CH₃C(CH₃)CH₃/Ru(101̄5) by r2SCAN+rVV10//rev-vdW-DF2 (remark: the same calculation in rev-vdW-DF2 missed its lab check) → formation energy (against CH4(g) and H2(g)) 1.59 eV
CCHCHCCCO/Mo(111) by r2SCAN+rVV10//rev-vdW-DF2 (remark: the same calculation in rev-vdW-DF2 missed its lab check) → formation energy (against CH4(g), H2O(g) and H2(g)) 5.93 eV
F on O's site in amorphous InGaZnO4 of low density (5.53 g/cm³), at an O site originally bonded to Zn at 1.98 Å, In at 2.15 Å, In at 2.40 Å, In at 2.40 Å, Fermi level at the conduction band minimum, against ½F2 and ½O2 by HSE06 (relaxed in HSE06) (remark: a learned potential made the glass; not checked against measurements; one site in one model) → formation energy (charge +1) -1.53 eV, formation energy (charge -1) -0.30 eV
COH/Rh(111) by optB88-vdW//rev-vdW-DF2 (remark: the same calculation in rev-vdW-DF2 missed its lab check) → formation energy (against CH4(g), H2O(g) and H2(g)) 0.89 eV
P2/Ir(111) by RPBE//rev-vdW-DF2 (remark: the same calculation in rev-vdW-DF2 missed its lab check) → formation energy (against PH3(g) and H2(g)) -2.69 eV
one added water molecule (whole or as two hydroxyls) in amorphous In-Zn oxide (In:Zn = 2:1), at a site beside a void where it rests at charge 0 as two hydroxyls, with O bonded to Zn at 2.05 Å, In at 2.16 Å, In at 2.22 Å, and O bonded to Zn at 1.93 Å, In at 2.12 Å, Fermi level at the conduction band minimum, against water vapour by DD-PBE0 (remark: a learned potential made the glass; not checked against measurements, and a related check on crystals missed; without dispersion; one site in one model) → formation energy (charge 0) -0.98 eV
AlH₂(N(CH₃)₃) adsorbate on the Al-terminated (110) surface of Al₃Ta by RPBE//rev-vdW-DF2 (remark: the same calculation in rev-vdW-DF2 missed its lab check) → formation energy (against Al(s), CH4(g), NH3(g) and H2(g)) 2.77 eV
a-InGaZnO (In:Ga:Zn = 1:2:1) with one O atom replaced by N, replacing O that had bonds to Ga (1.88 Å), Zn (2.03 and 2.12 Å) and In (2.32 Å), n-type limit (EF at CBM), ½N₂ and ½O₂ reservoirs by r2SCAN (remark: a learned potential made the glass; not checked against measurements, and a related check on crystals missed; a single hole may be bound too weakly; one site in one model) → formation energy (charge 0) 4.74 eV
interstitial fluorine in amorphous indium zinc oxide (In:Zn = 1:2), fluoride site in the -1 state, F–cation distances 2.13 Å (Zn), 2.14 Å (Zn), 2.49 Å (In), EF at the CB edge, w.r.t. ½F₂ by HSE06 (remark: a learned potential made the glass; not checked against measurements; one site in one model) → formation energy (charge -1) -3.27 eV
CH₂CH/W(110) by RPBE//rev-vdW-DF2 (remark: the same calculation in rev-vdW-DF2 missed its lab check) → formation energy (against CH4(g) and H2(g)) 1.38 eV